Calculated properties

[DFT-HSE06] PbNa₂K₂O₄ [C2/m, #12]: average volume per atom = 16.9 A^3/atom
[PET-OMat-S (machine-learned potential)] ZnNiPtHf [F4̄3m, #216], (111) plane strained biaxially by -1%: average volume per atom = 15.3 A^3/atom